Relaxed structures from a DFT study of CH3C(CH)O adsorbed on Ir(100)

They can include metastable forms and reference structures, such as a clean host or a free molecule. Learned potentials proposed many of the starting structures, and made any amorphous part.

A slab (C3H4Ir80O), relaxed in rev-vdW-DF2 with the first 48 atoms held:
88
Lattice="10.9144 0 0 0 10.9144 0 0 0 25" pbc="T T F"
Ir 0 0 6
Ir 2.729 0 6
Ir 5.457 0 6
Ir 8.186 0 6
Ir 0 2.729 6
Ir 2.729 2.729 6
Ir 5.457 2.729 6
Ir 8.186 2.729 6
Ir 0 5.457 6
Ir 2.729 5.457 6
Ir 5.457 5.457 6
Ir 8.186 5.457 6
Ir 0 8.186 6
Ir 2.729 8.186 6
Ir 5.457 8.186 6
Ir 8.186 8.186 6
Ir 1.364 1.364 7.929
Ir 4.093 1.364 7.929
Ir 6.822 1.364 7.929
Ir 9.55 1.364 7.929
Ir 1.364 4.093 7.929
Ir 4.093 4.093 7.929
Ir 6.822 4.093 7.929
Ir 9.55 4.093 7.929
Ir 1.364 6.822 7.929
Ir 4.093 6.822 7.929
Ir 6.822 6.822 7.929
Ir 9.55 6.822 7.929
Ir 1.364 9.55 7.929
Ir 4.093 9.55 7.929
Ir 6.822 9.55 7.929
Ir 9.55 9.55 7.929
Ir 0 0 9.859
Ir 2.729 0 9.859
Ir 5.457 0 9.859
Ir 8.186 0 9.859
Ir 0 2.729 9.859
Ir 2.729 2.729 9.859
Ir 5.457 2.729 9.859
Ir 8.186 2.729 9.859
Ir 0 5.457 9.859
Ir 2.729 5.457 9.859
Ir 5.457 5.457 9.859
Ir 8.186 5.457 9.859
Ir 0 8.186 9.859
Ir 2.729 8.186 9.859
Ir 5.457 8.186 9.859
Ir 8.186 8.186 9.859
Ir 1.372 1.367 11.805
Ir 4.092 1.365 11.816
Ir 6.813 1.359 11.803
Ir 9.549 1.365 11.81
Ir 1.354 4.109 11.831
Ir 4.09 4.094 11.82
Ir 6.816 4.089 11.811
Ir 9.545 4.091 11.826
Ir 1.355 6.827 11.831
Ir 4.096 6.815 11.811
Ir 6.833 6.821 11.826
Ir 9.55 6.826 11.835
Ir 1.358 9.54 11.826
Ir 6.837 9.534 11.832
Ir 4.099 9.555 11.807
Ir 9.55 9.555 11.826
Ir 0.005 0.024 13.63
Ir 2.733 0.005 13.637
Ir 5.457 0.003 13.637
Ir 8.182 0.013 13.634
Ir 0.001 2.709 13.633
Ir 2.728 2.728 13.638
Ir 5.456 2.724 13.636
Ir 8.176 2.71 13.629
Ir 5.458 5.449 13.639
Ir 2.74 5.457 13.643
Ir 2.766 8.188 13.636
Ir 5.438 8.187 13.637
Ir 0.034 5.438 13.728
Ir 8.155 5.436 13.704
Ir 0.107 8.226 13.692
Ir 8.111 8.194 13.7
C 9.444 5.568 15.276
O 9.594 7.99 15.262
C 10.018 6.791 15.721
H 9.524 4.732 15.982
H 0.732 7.677 16.809
C 10.894 6.886 16.933
H 0.482 5.932 17.131
H 10.262 7.149 17.798

A slab (C3H4Ir80O), relaxed in rev-vdW-DF2 with the first 48 atoms held:
88
Lattice="10.9144 0 0 0 10.9144 0 0 0 25" pbc="T T F"
Ir 0 0 6
Ir 2.729 0 6
Ir 5.457 0 6
Ir 8.186 0 6
Ir 0 2.729 6
Ir 2.729 2.729 6
Ir 5.457 2.729 6
Ir 8.186 2.729 6
Ir 0 5.457 6
Ir 2.729 5.457 6
Ir 5.457 5.457 6
Ir 8.186 5.457 6
Ir 0 8.186 6
Ir 2.729 8.186 6
Ir 5.457 8.186 6
Ir 8.186 8.186 6
Ir 1.364 1.364 7.929
Ir 4.093 1.364 7.929
Ir 6.822 1.364 7.929
Ir 9.55 1.364 7.929
Ir 1.364 4.093 7.929
Ir 4.093 4.093 7.929
Ir 6.822 4.093 7.929
Ir 9.55 4.093 7.929
Ir 1.364 6.822 7.929
Ir 4.093 6.822 7.929
Ir 6.822 6.822 7.929
Ir 9.55 6.822 7.929
Ir 1.364 9.55 7.929
Ir 4.093 9.55 7.929
Ir 6.822 9.55 7.929
Ir 9.55 9.55 7.929
Ir 0 0 9.859
Ir 2.729 0 9.859
Ir 5.457 0 9.859
Ir 8.186 0 9.859
Ir 0 2.729 9.859
Ir 2.729 2.729 9.859
Ir 5.457 2.729 9.859
Ir 8.186 2.729 9.859
Ir 0 5.457 9.859
Ir 2.729 5.457 9.859
Ir 5.457 5.457 9.859
Ir 8.186 5.457 9.859
Ir 0 8.186 9.859
Ir 2.729 8.186 9.859
Ir 5.457 8.186 9.859
Ir 8.186 8.186 9.859
Ir 1.366 1.369 11.826
Ir 4.092 1.366 11.81
Ir 6.817 1.365 11.826
Ir 9.546 1.365 11.835
Ir 1.369 4.098 11.811
Ir 4.098 4.102 11.803
Ir 6.838 4.078 11.832
Ir 9.55 4.081 11.826
Ir 1.363 6.824 11.82
Ir 4.092 6.823 11.816
Ir 6.816 6.816 11.807
Ir 9.557 6.818 11.811
Ir 4.09 9.542 11.805
Ir 1.349 9.56 11.831
Ir 6.832 9.557 11.826
Ir 9.544 9.56 11.831
Ir 2.748 -0.001 13.633
Ir 2.747 2.738 13.629
Ir 5.444 2.732 13.634
Ir 0.008 5.456 13.638
Ir 2.733 5.458 13.636
Ir 5.454 5.457 13.637
Ir 8.185 5.476 13.637
Ir 8.183 8.148 13.636
Ir 0.001 8.174 13.643
Ir 2.73 8.187 13.638
Ir 5.453 8.181 13.637
Ir 5.433 10.91 13.63
Ir 0.021 2.76 13.704
Ir 8.178 2.803 13.7
Ir 8.145 10.808 13.692
Ir 0.019 10.881 13.728
O 8.382 1.32 15.262
C 10.805 1.47 15.276
C 9.582 0.896 15.719
H 0.725 1.391 15.982
H 8.691 10.186 16.811
C 9.487 0.019 16.932
H 10.439 10.425 17.125
H 9.231 0.653 17.799

A slab (C3H4Ir80O), relaxed in rev-vdW-DF2 with the first 48 atoms held:
88
Lattice="10.9144 0 0 0 10.9144 0 0 0 25" pbc="T T F"
Ir 0 0 6
Ir 2.729 0 6
Ir 5.457 0 6
Ir 8.186 0 6
Ir 0 2.729 6
Ir 2.729 2.729 6
Ir 5.457 2.729 6
Ir 8.186 2.729 6
Ir 0 5.457 6
Ir 2.729 5.457 6
Ir 5.457 5.457 6
Ir 8.186 5.457 6
Ir 0 8.186 6
Ir 2.729 8.186 6
Ir 5.457 8.186 6
Ir 8.186 8.186 6
Ir 1.364 1.364 7.929
Ir 4.093 1.364 7.929
Ir 6.822 1.364 7.929
Ir 9.55 1.364 7.929
Ir 1.364 4.093 7.929
Ir 4.093 4.093 7.929
Ir 6.822 4.093 7.929
Ir 9.55 4.093 7.929
Ir 1.364 6.822 7.929
Ir 4.093 6.822 7.929
Ir 6.822 6.822 7.929
Ir 9.55 6.822 7.929
Ir 1.364 9.55 7.929
Ir 4.093 9.55 7.929
Ir 6.822 9.55 7.929
Ir 9.55 9.55 7.929
Ir 0 0 9.859
Ir 2.729 0 9.859
Ir 5.457 0 9.859
Ir 8.186 0 9.859
Ir 0 2.729 9.859
Ir 2.729 2.729 9.859
Ir 5.457 2.729 9.859
Ir 8.186 2.729 9.859
Ir 0 5.457 9.859
Ir 2.729 5.457 9.859
Ir 5.457 5.457 9.859
Ir 8.186 5.457 9.859
Ir 0 8.186 9.859
Ir 2.729 8.186 9.859
Ir 5.457 8.186 9.859
Ir 8.186 8.186 9.859
Ir 1.362 1.366 11.813
Ir 4.098 1.355 11.808
Ir 6.821 1.366 11.817
Ir 9.54 1.373 11.808
Ir 1.363 4.094 11.824
Ir 4.098 4.087 11.813
Ir 6.826 4.095 11.823
Ir 9.557 4.1 11.831
Ir 1.362 6.83 11.835
Ir 4.08 6.825 11.836
Ir 6.818 6.816 11.818
Ir 9.552 6.816 11.821
Ir 4.072 9.528 11.844
Ir 1.364 9.554 11.82
Ir 6.809 9.552 11.812
Ir 9.542 9.553 11.802
Ir 2.726 0.015 13.638
Ir 5.456 0.002 13.639
Ir 8.185 0.001 13.636
Ir 10.907 0.009 13.63
Ir 2.734 2.711 13.627
Ir 5.458 2.724 13.638
Ir 8.185 2.728 13.64
Ir 10.913 2.715 13.635
Ir 5.455 5.45 13.64
Ir 8.188 5.458 13.646
Ir 5.477 8.185 13.645
Ir 8.17 8.189 13.633
Ir 10.851 8.228 13.622
Ir 2.74 5.425 13.69
Ir 0.007 5.478 13.727
Ir 2.754 8.195 13.716
C 1.458 5.587 15.303
O 1.979 7.913 15.646
H 1.323 4.703 15.941
C 1.484 6.812 16.067
C 0.957 6.832 17.47
H 0.083 6.174 17.566
H 0.705 7.855 17.773
H 1.74 6.451 18.147

A slab (C3H4Ir80O), relaxed in rev-vdW-DF2 with the first 48 atoms held:
88
Lattice="10.9144 0 0 0 10.9144 0 0 0 25" pbc="T T F"
Ir 0 0 6
Ir 2.729 0 6
Ir 5.457 0 6
Ir 8.186 0 6
Ir 0 2.729 6
Ir 2.729 2.729 6
Ir 5.457 2.729 6
Ir 8.186 2.729 6
Ir 0 5.457 6
Ir 2.729 5.457 6
Ir 5.457 5.457 6
Ir 8.186 5.457 6
Ir 0 8.186 6
Ir 2.729 8.186 6
Ir 5.457 8.186 6
Ir 8.186 8.186 6
Ir 1.364 1.364 7.929
Ir 4.093 1.364 7.929
Ir 6.822 1.364 7.929
Ir 9.55 1.364 7.929
Ir 1.364 4.093 7.929
Ir 4.093 4.093 7.929
Ir 6.822 4.093 7.929
Ir 9.55 4.093 7.929
Ir 1.364 6.822 7.929
Ir 4.093 6.822 7.929
Ir 6.822 6.822 7.929
Ir 9.55 6.822 7.929
Ir 1.364 9.55 7.929
Ir 4.093 9.55 7.929
Ir 6.822 9.55 7.929
Ir 9.55 9.55 7.929
Ir 0 0 9.859
Ir 2.729 0 9.859
Ir 5.457 0 9.859
Ir 8.186 0 9.859
Ir 0 2.729 9.859
Ir 2.729 2.729 9.859
Ir 5.457 2.729 9.859
Ir 8.186 2.729 9.859
Ir 0 5.457 9.859
Ir 2.729 5.457 9.859
Ir 5.457 5.457 9.859
Ir 8.186 5.457 9.859
Ir 0 8.186 9.859
Ir 2.729 8.186 9.859
Ir 5.457 8.186 9.859
Ir 8.186 8.186 9.859
Ir 1.363 1.37 11.821
Ir 4.097 1.37 11.818
Ir 6.834 1.361 11.835
Ir 9.553 1.355 11.834
Ir 1.357 4.085 11.831
Ir 4.088 4.091 11.823
Ir 6.816 4.099 11.813
Ir 9.552 4.092 11.824
Ir 1.374 6.813 11.808
Ir 4.094 6.82 11.817
Ir 6.816 6.831 11.808
Ir 9.553 6.82 11.813
Ir 1.373 9.547 11.802
Ir 4.105 9.548 11.812
Ir 9.55 9.547 11.82
Ir 6.843 9.573 11.844
Ir 5.438 0.001 13.645
Ir 2.726 2.728 13.646
Ir 5.46 2.735 13.64
Ir 0.002 5.471 13.635
Ir 2.729 5.458 13.64
Ir 5.456 5.462 13.638
Ir 8.18 5.475 13.627
Ir 0.008 8.177 13.631
Ir 2.73 8.185 13.636
Ir 5.458 8.184 13.639
Ir 8.188 8.171 13.638
Ir 0.062 10.873 13.621
Ir 2.744 10.911 13.633
Ir 10.906 2.706 13.728
Ir 8.174 2.761 13.689
Ir 8.163 10.906 13.717
C 9.455 2.6 15.303
O 8.91 0.281 15.656
H 9.591 3.487 15.938
C 9.402 1.382 16.078
C 9.896 1.375 17.493
H 10.812 1.974 17.583
H 10.072 0.349 17.836
H 9.13 1.837 18.137

A slab (C3H4Ir80O), relaxed in rev-vdW-DF2 with the first 48 atoms held:
88
Lattice="10.9144 0 0 0 10.9144 0 0 0 25" pbc="T T F"
Ir 0 0 6
Ir 2.729 0 6
Ir 5.457 0 6
Ir 8.186 0 6
Ir 0 2.729 6
Ir 2.729 2.729 6
Ir 5.457 2.729 6
Ir 8.186 2.729 6
Ir 0 5.457 6
Ir 2.729 5.457 6
Ir 5.457 5.457 6
Ir 8.186 5.457 6
Ir 0 8.186 6
Ir 2.729 8.186 6
Ir 5.457 8.186 6
Ir 8.186 8.186 6
Ir 1.364 1.364 7.929
Ir 4.093 1.364 7.929
Ir 6.822 1.364 7.929
Ir 9.55 1.364 7.929
Ir 1.364 4.093 7.929
Ir 4.093 4.093 7.929
Ir 6.822 4.093 7.929
Ir 9.55 4.093 7.929
Ir 1.364 6.822 7.929
Ir 4.093 6.822 7.929
Ir 6.822 6.822 7.929
Ir 9.55 6.822 7.929
Ir 1.364 9.55 7.929
Ir 4.093 9.55 7.929
Ir 6.822 9.55 7.929
Ir 9.55 9.55 7.929
Ir 0 0 9.859
Ir 2.729 0 9.859
Ir 5.457 0 9.859
Ir 8.186 0 9.859
Ir 0 2.729 9.859
Ir 2.729 2.729 9.859
Ir 5.457 2.729 9.859
Ir 8.186 2.729 9.859
Ir 0 5.457 9.859
Ir 2.729 5.457 9.859
Ir 5.457 5.457 9.859
Ir 8.186 5.457 9.859
Ir 0 8.186 9.859
Ir 2.729 8.186 9.859
Ir 5.457 8.186 9.859
Ir 8.186 8.186 9.859
Ir 1.372 1.364 11.81
Ir 4.093 1.367 11.815
Ir 6.816 1.368 11.807
Ir 9.553 1.366 11.814
Ir 1.377 4.08 11.807
Ir 4.098 4.096 11.822
Ir 6.821 4.096 11.816
Ir 9.551 4.094 11.818
Ir 1.367 6.822 11.823
Ir 4.1 6.816 11.819
Ir 9.55 6.828 11.815
Ir 1.367 9.549 11.82
Ir 6.828 9.544 11.827
Ir 9.551 9.548 11.831
Ir 4.092 9.552 11.813
Ir 6.842 6.83 11.851
Ir 0.003 0.004 13.64
Ir 5.454 0.007 13.636
Ir 8.181 0.035 13.63
Ir 0.008 2.713 13.632
Ir 2.729 2.727 13.638
Ir 5.463 2.73 13.637
Ir 8.187 2.732 13.635
Ir 2.732 5.451 13.637
Ir 5.473 5.455 13.645
Ir 2.732 8.185 13.642
Ir 5.426 8.193 13.641
Ir 2.724 10.913 13.637
Ir 0.015 5.445 13.672
Ir 8.229 5.465 13.73
Ir 8.131 8.238 13.706
Ir 10.907 8.158 13.691
C 9.633 5.923 15.205
C 9.858 7.356 15.604
O 8.754 8.134 15.61
H 9.671 5.211 16.048
H 0.785 7.021 16.687
C 10.786 7.624 16.767
H 0.139 8.688 16.814
H 10.259 7.36 17.701
